Computed values

| formula | symmetry | method | result |
|---|---|---|---|
| orthorhombic Ba₅AlRu₂O₁₁ | Pnma | r²SCAN | Al–O nearest-neighbor distance 1.74 Å; Ru–O nearest-neighbor distance 1.87 Å; Ba–O nearest-neighbor distance 2.50 Å |
| HfGeAs | P4/nmm | r²SCAN | Im ε_inter at ħω = 0.5 eV 28; Im ε_inter at ħω = 0.75 eV 23; Im ε_inter at ħω = 1 eV 21; Im ε_inter at ħω = 1.25 eV 15; Im ε_inter at ħω = 1.5 eV 11; Im ε_inter at ħω = 2 eV 14 |